crystal; symmetry; functional; ρ [g/cm3]; energy relative to competing phases [meV/atom]; cohesion energy [eV/atom]
cesium zirconium oxide Cs₂Zr₂O₅; P-6m2; r2SCAN; 4.71; 70; 5.95
silver magnesium oxide Ag₂MgO₂; P4₁2₁2; r2SCAN; 6.34; 43; 3.86
potassium iron oxide K₆Fe₂O₅; Cm; r2SCAN; 2.75; 5; 3.66
cesium copper oxide Cs₂CuO₂; Ibam; r2SCAN+rVV10; 5.45; 157; 3.34